## MoO2Br2(g) + 3 HCOOH(g) → Mo(s) + 3 CO2(g) + 2 HBr(g) + 2 H2O(g)
RPBE//rev-vdW-DF2 results
remark: this method missed its lab check, putting depositions too far uphill
electronic reaction energy: 0.53 eV
reaction free energy with each gas at 1 bar (200 °C): -1.43 eV
reaction free energy with each gas at 1 bar (300 °C): -1.79 eV
reaction free energy with each gas at 1 bar (400 °C): -2.15 eV